[r2SCAN] diamond cubic silicon (Fd-3m, No. 227), Na_i–Au_Si pair, μ_tot(q = 0) = 0 μB, μ_tot(q = -1) = 1 μB, q = 0 in a metastable atomic configuration (remark: the spin is unsure; a lower electronic state was found; such energies were too low in their lab check): vertical transition energy for radiative electron capture, initial charge state 0 = 0.15 eV, vertical optical transition energy for electron ionization at q = -1 = 0.33 eV, vertical transition energy for radiative hole capture, initial charge state -1 = 0.44 eV, E_opt (vertical), hole photoionization to the valence band from charge 0 = 0.63 eV
[HSE06] rutile titanium dioxide, Pt_Ti defect, total magnetization (μB): 1 for q = +1, 0 for q = 0 (remark: depends on the cell's size): generalized coordinate change ΔQ, charge states +1/0 = 2.55 amu^½ Å, max. atomic displacement, +1/0 = 0.17 Å